{"formula": "amorphous InGaZnO4 (cooled at 270 K/ps)", "case": "O atom (bonded to 2 In, 1 Ga and 1 Zn at 1.85 to 2.40 Å), defect-free, quenched sample 8", "xc": "r2SCAN", "remark": "such values missed their lab check; a learned potential made the glass; the sign means little, as η is near 1", "C_Q(¹⁷O) [MHz]": -3.60, "η_Q": 0.93}